[DFT-r2SCAN] B5La2 (space group C2/c, monoclinic): E_form = -0.6 eV/atom
[DFT-r2SCAN] orthorhombic Y(CO3)(OH): E_form = -2.3 eV/atom